First-principles data

- amorphous indium gallium zinc oxide with an atomic ratio of In:Ga:Zn = 1:3:2, 36 Ga atoms, undefected host, quenched structure no. 6: HSE06 on r²SCAN geometries (remark: such values missed their lab check; a learned potential made the glass) overall mean magnitude of the ⁷¹Ga NMR quadrupolar coupling C_Q 16.8 MHz, mean gallium-71 quadrupolar coupling magnitude C_Q for the 26 atoms with 4 oxygen nearest neighbours 17.3 MHz, mean gallium-71 quadrupolar coupling magnitude C_Q for the 10 atoms with 5 oxygen nearest neighbours 15.5 MHz